Calculated properties

S on W's site in free-standing monolayer 2H-WS2 was studied in rev-vdW-DF2 (remark: an unsure charge correction; such values missed their lab check), where its ε(−/2−) − Ev equals 2.49 eV, its Ec − ε(−/2−) equals -0.63 eV and its (-1/-2) charge transition level relative to the vacuum level equals -3.44 eV.